Calculations on rhombohedral Ga2In3AsSb4 (R3m, #160) with PET-MAD-S 1.6 (machine-learned potential) yield a softest optical mode frequency at q = 0 (negative if unstable) of 29.02 cm-1.
Calculations on orthorhombic CaGe (Cmcm, #63) with GGA-PBEsol yield a softest optical mode frequency at q = 0 (negative if unstable) of 91.06 cm-1.